* NbVCN [C2/m], at 12 GPa: LDA calculated band gap 0.00 eV